First-principles data

formula; system; theory; remark; result
low-density a-InGaZnO4 (ρ = 4.75 g/cm³); Ga atom (bonded to 4 O at 1.82 to 1.86 Å), pristine, quenched model 2; HSE06 on r²SCAN geometries; "such values missed their lab check; a learned potential made the glass"; ⁷¹Ga QCC (C_Q) -17.3 MHz
bare m-HfO2(001) surface; ordered monolayer of the carboxylic acid C5H10O2 (R-COOH → RCOO* + H*, R = butyl, H* on a surface anion), surface density 3.79 molecules per nm², 1 in each cell; r²SCAN+rVV10 on rev-vdW-DF2 geometries; "this kind of calculation missed its lab check; such changes were mostly too negative; includes a rearrangement of the surface"; ΔΦ (vacuum level shift, no band bending) -1.86 eV
MeNCH2 adsorbed on α-cristobalite SiO2(101) with 4.9 single silanols per nm²; not dissociated, surface concentration 0.61E14 cm-2; rev-vdW-DF2//r²SCAN+rVV10; the same calculation in r2SCAN+rVV10 missed its lab check; adsorption energy, negative when adsorption is favourable -0.74 eV
CHCHCHCHC* dissociation to CHCHCHCH* + C* over the Si-terminated C54-TiSi2(111) slab; -; rev-vdW-DF2; "this method missed its lab check; the surface itself rearranges"; ETS − EIS, with the adsorbed reactant as initial state 0.96 eV
2×1-reconstructed Si(001) with unrebonded SB steps, otherwise H-terminated; reaction SiH4(g) → SiH3* + H* (dissociative adsorption) at two neighbouring atoms of a step's edge (bare Si and bare Si), surface cell area 4.73 nm²; HSE06-D3(BJ)//r²SCAN+rVV10; "r2SCAN+rVV10 missed its lab check on barriers; a spin crossing wasn't calculated"; "activation energy from the adsorbed state 0.15 eV; transition-state energy relative to the separated reactants -0.18 eV; barrier for the reverse reaction 2.28 eV; overall reaction barrier, maximum energy rise from any state to a subsequent state 0.15 eV"
bare (0001) face of ruthenium; "tricarbonyl(trimethylenemethane)ruthenium adsorbed on a full inhibitor layer of benzotriazole (bound by benzotriazole → C6H5N3*; 1.9 per nm²), 1.57 nm² surface unit cell"; transition-state theory on rev-vdW-DF2//r²SCAN+rVV10; "not checked against measurements; with estimated vibrations"; "Ea(molecular desorption, 250 °C) in the Arrhenius rate law 0.55 eV; log10[k_des,mol (s⁻¹)] at 150 °C 11.0; log10[k_des,mol (s⁻¹)] at 250 °C 12.3; log10[k_des,mol (s⁻¹)] at 350 °C 13.1"
loss of one H atom from adsorbed CH2NH2 to the Al/Sc-terminated Al3Sc(111) surface, leaving CHNH2* and H*; -; optB88-vdW//rev-vdW-DF2; the same calculation in rev-vdW-DF2 missed its lab check; ETS − EIS, with the adsorbed reactant as initial state 1.15 eV